sinoite (disilicon dinitride oxide), oxygen-vacancy pair (O_N–V_Si), charge 0, spin 1/2, about C1 symmetry, nucleus: N with 1 N at 1.39 Å and 2 Si at 1.85 to 1.93 Å, with the most spin by hybrid DFT (HSE06) → ¹⁴N isotropic hyperfine coupling constant 27.2 MHz, ¹⁴N anisotropic hyperfine constant b (A∥ = a + 2b) 29.1 MHz, quadrupolar coupling constant C_Q for nitrogen-14 3.78 MHz, η_EFG 0.74, Voronoi spin population of the atom 0.545 electrons, PAW-sphere s spin population of the atom 0.016 electrons
the gas-phase ion-pair formation e⁻ + TaCl5(thf) → TaCl5⁻ + THF⁺ + e⁻, thf: tetrahydrofuran by r²SCAN-D4//ωB97X-D3(BJ) (remark: not checked against measurements) → thermodynamic threshold (T = 0 K) 7.64 eV
reaction CClBrI₂(g) → CBrI₂(g) + Cl(g) by PBE0-D3(BJ)//ωB97X-D3(BJ) (remark: not checked against measurements) → bond dissociation energy at 0 K 2.74 eV
non-crystalline InGaZnO₄, O atom (bonded to 3 In and 1 Zn at 1.99 to 2.38 Å), pristine, quenched model 6 by LAK on r²SCAN geometries (remark: such values missed their lab check; a learned potential made the glass) → ¹⁷O NMR quadrupolar coupling parameter C_Q -2.77 MHz
P substituting for Sc at the Σ5 (310)[001] symmetric tilt grain boundary in L1_2-Al₃Sc, solute at the most compressed Sc site of the GB, 1 atom per 1.06 nm² by DFT (r2SCAN) (remark: not checked against measurements; the solute relaxes over 1 Å off that site) → segregation energy relative to a substitutional site in bulk Al₃Sc (negative = favorable segregation) -0.16 eV
gas-phase ion-pair formation e⁻ + GeMe3(acac) → GeMe3⁺ + acac⁻ + e⁻, acac: acetylacetonato by r²SCAN-D4//ωB97X-D3(BJ) (remark: not checked against measurements) → thermodynamic threshold (T = 0 K) 6.83 eV
the third transition state in the aqueous cleavage of the Si-Ge bond of SiH2(OH)-GeH3 (a cluster model of SiGe) by water, 3 further explicit waters, in pure water, associative path; at this point: 2 H transfers by ωB97M-V/SMD//B3LYP-D4 → IAO-derived charge of the silicon center 1.36 e, IAO atomic charge on the departing Ge atom -0.12 e
an isolated pair of neutral B and Cl atoms, lowest electronic state found, relative to the separate atoms by scalar-relativistic PBE0 (remark: not checked against measurements) → interaction energy at a separation of 0.07 Å 10969.3 eV, interaction energy at a separation of 0.1 Å 6508.7 eV, interaction energy at a separation of 0.125 Å 4584.4 eV, interaction energy at a separation of 0.15 Å 3401.7 eV, interaction energy at a separation of 0.2 Å 2075.3 eV, interaction energy at a separation of 0.25 Å 1360.5 eV
overall reaction Ru(CO)₄(g) + 6 Al(CH₃)₃(g) = RuAl₆(s) + 4 CO(g) + 18 CH₃(g) by r²SCAN+rVV10//rev-vdW-DF2 (remark: this method missed its lab check, putting depositions too far uphill) → reaction energy without zero-point or thermal corrections 28.82 eV, Gibbs free energy of reaction at 200 °C and 1 bar partial pressure of each gas 17.79 eV, Gibbs free energy of reaction at 300 °C and 1 bar partial pressure of each gas 15.84 eV, Gibbs free energy of reaction at 400 °C and 1 bar partial pressure of each gas 13.92 eV
AlSb (space group F-43m), antiphase boundary on (110), after sliding sideways from the ideal structure, under 2% compressive biaxial strain in the plane by DFT (r2SCAN) → normal displacement across the fault (positive for expansion) 0.064 angstrom
interstitial H near the interface of SiO2 on 4H-SiC(1-100), 2.9 Å into the 4H-SiC from interface 1, bonded to 1 C + 1 Si at charge +1, bonded to 3 Si at charge -1 by hybrid DFT (HSE06) (remark: one site in one model; its depth differs with its charge; this method missed its lab check; includes rebonding) → configuration-coordinate difference ΔQ between the +1 and -1 charge states 4.9 amu^½ Å
amorphous Ta₂O₅ with 4.7 OH/nm², reaction O-H* + Ru(tmm)(CO)3 → O-Ru(CO)3(tmm·H)* (Ru(tmm)(CO)3 = tricarbonyl(trimethylenemethane)ruthenium) at a full inhibitor layer of (dimethylamino)trimethylsilane (bound by SiMe3(NMe2) + H* → SiC3H9* + C2H7N; 3.9 per nm²), lateral cell area 1.27 nm², under 10 Pa of gas by transition-state theory on ωB97M-V//r²SCAN+rVV10 (remark: not checked against measurements; a structure isn't fully relaxed; from a constrained structure, not a true saddle; one patch of a glass that a learned potential made; the slab has a lower form; with estimated vibrations) → log10 k_fwd (k_fwd in s⁻¹, adsorbed reactant) at 250 °C -44.8
W(OH)Cl₄(ads) → WCl₄(ads) + OH(ads) on Si-terminated t-WSi₂(112) by harmonic transition-state theory on rev-vdW-DF2 (remark: this method missed its lab check on barriers; the surface itself rearranges; a reactant or product has no intact minimum) → log10 k_fwd (s⁻¹) at 200 °C 10.2, log10 k_fwd (s⁻¹) at 300 °C 10.8, log10 k_fwd (s⁻¹) at 400 °C 11.2
gas-phase reaction SiH3I → SiH2 + HI by r²SCAN+rVV10//PBE0-D3(BJ) (remark: the same calculation in ωB97M-V missed its lab check on main-group barriers; the saddle lies below the separated products) → Eyring activation enthalpy at 298 K (single step) 288.0 kJ mol⁻¹
the aqueous cleavage of the In-O bond of InF2(H2O)-OIn(OH)2(H2O) (a cluster model of In2O3) by HF, 3 further explicit waters, etchant at 1 mol/L, a path on which the metal first binds the new group by PBE0-D3(BJ)/SMD//B3LYP-D4 (remark: this method missed its lab check; includes the metal's uptake of water; the metal may hold too few waters; forms with a further bridge, which can be much lower, were left out) → G_rel of the reactant complex (RC) at 25 °C, with the infinitely separated reactants set to zero -55.8 kJ mol⁻¹, Gibbs free energy change at 25 °C from the separated reactants to transition state 1 (In-F bond-forming step) -35.9 kJ mol⁻¹, free energy at 25 °C of the intermediate with the bond unbroken and a new non-aqua ligand on the metal centre, relative to the isolated reactants -83.7 kJ mol⁻¹, free-energy change from the separated reactants to the second transition state (In–O bond scission accompanied by hydrogen transfer) at 25 °C -40.9 kJ mol⁻¹, ΔG of the product complex vs. separated reactants (25 °C) -51.1 kJ mol⁻¹
beta-Ga2O3 (space group C2/m), Mg on Ga's site next to interstitial Ga, charge +2, on the Ga site with 4 O at 1.84 to 1.87 Å and the Ga site with 6 O at 1.94 to 2.07 Å, atom: Ga with 4 O at 1.76 to 1.89 Å and 1 Mg at 2.55 Å, part of the defect by r²SCAN ΔSCF (remark: such values missed their lab check, which had only other elements) → Ga 2p core-level shift with respect to the site-averaged pristine bulk value 1.32 eV, Ga 2p initial-state CLS vs. site-averaged Ga in the defect-free host 1.48 eV, final-state contribution to the Ga 2p core-level shift relative to the average over Ga sites in the perfect crystal -0.16 eV